Formula; Space group; Case; Method; Result
Hg2Ge2P3As; #5; nitrogen dopant on a phosphorus site (site 2 of 2), 1-in-12 replacement; r²SCAN; ΔE_sub 1.4 eV
Mn3GaVSe8; #160; neutral selenium vacancy defect (next to 1 Ga and 3 Mn), 26-atom supercell, elemental reference states; PET-OMat-S (machine-learned potential); ΔE_f 1.8 eV